Formula; System; Method; Remark; Result
t-BaTiO3(001) (space group P4mm) between Rh-terminated RhAl(001) electrodes in short circuit; 16 cation planes thick, ending in TiO2 below and BaO above, CsCl-type RhAl strained to fit the film, abrupt single-domain model, polarized toward the top interface, planes counted from the interface that the polarization points away from; r²SCAN+rVV10; "not checked against measurements; the electrode is strained by up to 5.7%"; "out-of-plane polar cation-anion offset in cation plane 13 0.14 Å; out-of-plane polar cation-anion offset in cation plane 14 0.14 Å; out-of-plane polar cation-anion offset in cation plane 15 0.14 Å; out-of-plane polar cation-anion offset in cation plane 16 0.14 Å"
a shorted capacitor of tetragonal (P4mm) PbTiO3 (001) between Rh(001) electrodes; 17 cation planes thick, ending in TiO2, fcc Rh strained to fit the film, abrupt single-domain model, planes counted from the interface that the polarization points away from; r²SCAN+rVV10; not checked against measurements; "out-of-plane polar cation-anion offset in cation plane 13 0.27 Å; out-of-plane polar cation-anion offset in cation plane 14 0.33 Å; out-of-plane polar cation-anion offset in cation plane 15 0.25 Å; out-of-plane polar cation-anion offset in cation plane 16 0.28 Å; out-of-plane polar cation-anion offset in cation plane 17 0.23 Å"